DFT results

monoclinic SnGeBi₄Te₈ in P2/m, sheet, 1-layer-thick film by HSEsol -> electron effective mass 0.11 mₑ
trigonal NiCu₂Zn₃ in P3̄m1, (101̄0) slab, d_slab = 3.5 Å by r²SCAN+rVV10 (remark: doubtful) -> DOS within ~0.2 eV of EF 0.386 states/eV per atom
TaWMo2Se8 in Imm2, Sc substituting for Mo, 1 in 4 by rVV10 -> substitution energy E_sub -0.28 eV
hexagonal Sc₄SnC₂Sb in P6̄m2, neutral antimony vacancy (VSb), 32 atoms per supercell by SOGGA11 -> DOS within ~0.4 eV of EF 0.383 states/eV per atom
tetragonal Rh₄Co in I4/m, neutral cobalt vacancy (VCo), 30 atoms per supercell by r2SCAN -> DOS within ~0.4 eV of EF 1.238 states/eV per atom, electron spin polarization in an energy window around EF -4.76 %, net spin magnetization integrated over the cell 17.27 Bohr magnetons, highest spin moment of any atom 2.241 Bohr magnetons
Ca2PtPd3Ga4 in P-4m2, neutral Ga-on-Pd antisite (4-fold site), 30-atom cell by MVS -> DOS within ~0.4 eV of EF 0.457 states/eV per atom
tetragonal Co₃Pt₅ in P4/mmm, (110) slab, d_slab = 9.5 Å by HSEsol (remark: doubtful: the cells may be in different spin or electronic states, so their differences needn't come from the stated change) -> DOS within ~0.2 eV of EF 0.278 states/eV per atom, electron spin polarization in an energy window around EF -15.42 %, highest spin moment of any atom 2.547 Bohr magnetons
monoclinic CaSnGe₃O₉ in C2 by MACE-MPA-0 (machine-learned potential) -> bulk elastic modulus 99 GPa
trigonal CsSnSbBr₆ in P312, (112̄0) slab, d_slab = 11.2 Å by vdW-DF-cx -> conduction band minimum below the vacuum level 4.14 eV
hexagonal Nb₂Cu₃Al in P6₃/mmc, (101̄0) slab, d_slab = 8.5 Å by r2SCAN -> DOS within ~0.2 eV of EF 0.679 states/eV per atom, electron spin polarization in an energy window around EF -12.45 %, highest spin moment of any atom 0.433 Bohr magnetons
monoclinic Ru₃Pt₂Ag in Cm, (010) slab, d_slab = 8.1 Å by LDA -> DOS within ~0.2 eV of EF 1.377 states/eV per atom
orthorhombic MgTiPd₂ in Cmmm by PBEsol -> DOS within ~0.4 eV of EF 0.765 states/eV per atom, VRH shear modulus G 45.57 GPa, Hill-averaged Young's modulus 121.7 GPa, νH 0.335, longitudinal wave velocity of the polycrystalline aggregate 4.875 km/s, polycrystalline transverse sound velocity 2.430 km/s
orthorhombic AgAlO₂ in Pna2₁ by r²SCAN+D3(BJ)-ATM -> theoretical Eg (direct) 1.502 eV
tetragonal Mn₄FeAl₅ in P4/mmm, (110) slab, d_slab = 7.9 Å by PBEsol -> average nearest-neighbor distance 2.510 Å, separation of the film's two opposite outermost atomic planes 6.383 Å, minimum nearest-neighbour distance 2.431 Å
tetragonal MgZr₄Zn in P4/mmm, (110) slab, d_slab = 6.6 Å by LDA (remark: doubtful: it includes the strain energy of another functional's geometry) -> surface energy γ 1.86 J/m^2
orthorhombic HfRhAs in Pnma by r2SCAN -> formation energy from the elements -1.06 eV/atom
tetragonal LaNbO₄ in I4₁/a, rhenium at the niobium position (ReNb), 1-in-8 replacement by DD-RSH-CAM -> theoretical energy gap between occupied and unoccupied states 4.074 eV, net spin magnetization integrated over the cell 2 Bohr magnetons, highest spin moment of any atom 1.035 Bohr magnetons
monoclinic Sc₄SbTeSeS in P2/m by PBEsol -> longitudinal wave velocity of the polycrystalline aggregate 5.289 km/s, polycrystalline transverse sound velocity 3.033 km/s, elastic-constant Debye temperature TD 362.4 K
tetragonal Hf₂Zr₂Ir₂CoNi in P4̄m2 by PBEsol -> DOS within ~0.4 eV of EF 0.911 states/eV per atom, electron spin polarization in an energy window around EF -6.82 %, highest spin moment of any atom 0.862 Bohr magnetons, mixing energy relative to HfZrIrCo and HfZrIrNi in the F4̄3m structure 2.181 meV atom⁻¹
orthorhombic Hf₃Co₂Si₂Ge in Cmc2₁ by SevenNet-0 (machine-learned potential) -> bulk elastic modulus 166 GPa
orthorhombic NbW₃Mo₂ in Imma, (110) slab, d_slab = 8.1 Å by r2SCAN -> average nearest-neighbor distance 2.610 Å, separation of the film's two opposite outermost atomic planes 7.003 Å, minimum nearest-neighbour distance 2.478 Å
LiNbO3-type ZnSnO₃, iridium at the tin position (IrSn), 1-in-8 replacement by LDA -> net spin magnetization integrated over the cell 0.999 Bohr magnetons, highest spin moment of any atom 0.601 Bohr magnetons
monoclinic Ti₂TaNb₈ in C2/m, (110) slab, d_slab = 8.6 Å by BEEF-vdW -> work function Φ 3.96 eV
Y3Au2Ga in P4/mmm by SG4 (remark: doubtful: it includes the strain energy of another functional's geometry) -> formation energy from the elements -0.77 eV/atom
rhombohedral PtTe in R3̄m, sodium at the platinum position (NaPt), 1-in-14 replacement by optB88-vdW -> DOS within ~0.4 eV of EF 0.498 states/eV per atom
monoclinic Sc₄SbTe₃S in Cm by PET-OMat-S (machine-learned potential) -> VRH shear modulus G 31.27 GPa, Hill-averaged Young's modulus 77.50 GPa, Γ-point frequency of the computational cell's topmost phonon branch 243.2 cm⁻¹, mixing energy relative to Sc₄SbTe₄ and Sc₄SbS₄ in the C2/m structure 17.22 meV atom⁻¹, νH 0.239, longitudinal wave velocity of the polycrystalline aggregate 4.251 km/s
monoclinic TiMo₂Al₈ in Cm, neutral molybdenum vacancy (VMo) (next to 11 Al and 1 Ti), 33 atoms per supercell by r2SCAN -> mean radial shift ⟨Δr⟩ of the defect's first neighbours (negative if inward) 0.007 Å, maximum change in position of a host atom 0.178 Å
tetragonal IrRhCoAl₃ in P4mm by PET-OMat-S (machine-learned potential) -> lowest zone-centre optic mode frequency (negative when imaginary) 105.6 cm⁻¹
monoclinic Y₈P₃S₄ in C2/m, neutral yttrium vacancy (VY) (next to 2 P and 3 S), 30 atoms per supercell by LDA -> DOS within ~0.4 eV of EF 0.378 states/eV per atom
hexagonal Pt₂Te in P6₃/mmc, (101̄1) slab, d_slab = 12.6 Å by r²SCAN+SOC -> work function Φ 4.98 eV
As2Se5 in Fdd2, Sb substituting for Se (next to 1 As and 1 Se), 1 in 20 by LDA (remark: doubtful: it includes the strain energy of another functional's geometry) -> substitution energy E_sub 0.70 eV
tetragonal MgHfIr₂ in P4/mmm, (110) slab, d_slab = 9.1 Å by PET-MAD-S 1.6 (machine-learned potential) -> surface energy γ 2.16 J/m^2